Compound & Symmetry & Case & Method & Remark & Frequency below which phonons contribute 50% of κL [THz] & Phonon MFP Λ at κ_cum/κL = 50% [nm] \\
\hline
4H-SiC & P63mc & O on C's site, 4H polytype, hexagonal (h) C site, charge +1, 1 unpaired electron, no free-carrier scattering, 1e20 defects/cm³, 300 K, relaxation-time approximation & r²SCAN + T-matrix and Boltzmann transport & this method missed its lab check on dopants that give free carriers; the defect's scattering is probably a little low; leaves out scattering by the defect's spin or reorientation & 2.7 & 1300 \\